Calculated properties

crystal  case  method  remark  anisotropic component (A∥ − A$_{iso}$)/2 of the ⁹¹Zr hyperfine tensor [MHz]
m-ZrO$_{2}$  F–Cl complex (F$_{O}$–Cl$_{O}$), charge +1, spin 1/2, on the O site with 3 Zr at a mean 2.09 Å and the O site with 3 Zr at a mean 2.09 Å, about C1 symmetry, nucleus: Zr with 7 O at 2.05 to 2.28 Å, 3.18 Å from the atom with the most spin  r²SCAN on HSE06 geometries  hardly checked against measurements for such a metal; the orbital term is left out, and may be large; the isotropic part lacks core polarization; in a test radical the isotropic part was over 25% off the all-electron value  -4.10